DFT results

Rb2KAu3Bi2 (R-3m), at 1 GPa by DFT-HSE06 (remark: without LO-TO splitting) -> highest phonon wavenumber at q = 0 (without LO–TO splitting) 161 cm⁻¹